Computed values

When VS4I (P-1) is calculated with r2SCAN, the computed E_gap is 0.0 eV.

We ran r2SCAN on InAg₅Na (I4̄m2, #119) and found that its shear modulus is 23 GPa and its modulus of elasticity in tension is 63 GPa.